First-principles data

wurtzite AlN (space group P63mc), C on N's site next to C on N's site, charge +1, spin 1/2, about Cs symmetry, nucleus: Al with 3 N at 1.89 Å and 2 C at 1.94 to 2.30 Å, 1.94 Å from the atom with the most spin; r2SCAN on HSE06 geometries (remark: this charge is never the stable one; the isotropic part lacks core polarization); isotropic ²⁷Al hyperfine coupling a: -9.62 MHz; axial ²⁷Al hyperfine coupling b (A∥ = a + 2b): -0.60 MHz
theta-Al2O3 (space group No. 12), Mg_Al-N_O pair, charge +1, spin 1/2, on the O site with 3 Al at a mean 1.83 Å and the Al site with 6 O at a mean 1.93 Å, about C1 symmetry, nucleus: Al with 5 O at 1.87 to 1.93 Å and 1 N at 2.10 Å, 2.1 Å from the atom with the most spin; r2SCAN on HSE06 geometries (remark: the isotropic part lacks core polarization); isotropic ²⁷Al hyperfine coupling a: -14.4 MHz; axial ²⁷Al hyperfine coupling b (A∥ = a + 2b): 1.03 MHz